| Formula | Symmetry | Case | Functional | Work function [eV] |
|---|---|---|---|---|
| 4Hb-TaSe2 | P63/mmc | sheet, 1 layer | DFT-LDA | 4.92 |
| CoNiB | Ima2 | (0 1 0) surface, 7.4 Å thin film | GGA-PBEsol | 4.42 |
| Au | - | (311) film, about 9 Å thick | r²SCAN | 5.02 |
| TiNiSi4 | R-3m | (11-20) surface, 7.3 Å thin film | GGA-PBE | 4.54 |
| B20 MnSi | P213 | (0 0 1) surface, 9.0 Å thin film | GGA-PBE | 4.27 |
| TiVSi4 | P2/c | (0 0 1) surface, 8.7 Å thin film | GGA-PBE | 4.83 |
| Hf2Ni2Al | P4/mbm | (1 0 0) surface, 10.5 Å thin film | DFT-LDA | 3.51 |
| MoRu3 | P63/mmc | (0001) surface, 10.7 Å thin film | GGA-PBEsol | 4.80 |